Computed values

Calculations on a defect pair of a vanadium atom occupying a Si lattice site and a vacant C site in 4H-silicon carbide (4H polytype, charge +2, spin 1/2, on the hexagonal site of C and the quasi-cubic site of Si, about Cs symmetry, nucleus: Si with 4 C at 1.87 to 1.89 Å, 3.11 Å from the atom with the most spin, mean of 2 alike) with PBEsol on HSE06 geometries (remark: the isotropic part lacks core polarization) yield a ²⁹Si Fermi contact term of -17.3 MHz and an axial component b of the ²⁹Si hyperfine tensor (A∥ = a + 2b) of -1.45 MHz. With PBEsol on HSE06 geometries, we obtain for the (Pt(Si) + S(Si)) complex in diamond cubic silicon (charge -1, spin 1/2, about Cs symmetry, nucleus: Si with 3 Si at 2.34 to 2.52 Å, 1 S at 2.66 Å and 1 Pt at 2.79 Å, 2.79 Å from the atom with the most spin) (remark: this charge is never the stable one; the isotropic part lacks core polarization) a ²⁹Si Fermi contact term of 6.65 MHz and an axial component b of the ²⁹Si hyperfine tensor (A∥ = a + 2b) of 0.08 MHz.